Computed values

At the DFT-r2SCAN level, Fe7InCN (P4/nmm) (remark: doubtful: it includes the strain energy of another functional's geometry) shows an E − E(F-43m ordering) of -4.040 meV atom⁻¹.
According to DFT-HSE06, TaCoNiGa (P4/nmm) (remark: doubtful: it includes the strain energy of another functional's geometry) has an E − E(F-43m ordering) of -215.0 meV atom⁻¹.